Computed values

Within PBEsol, tetragonal GaBAs2 (P-4m2, #115) (remark: doubtful: the cell and its end members may not have kept one structure) is found to have a formation energy referenced to the F-43m phases of GaAs and BAs of 181.9 meV atom⁻¹.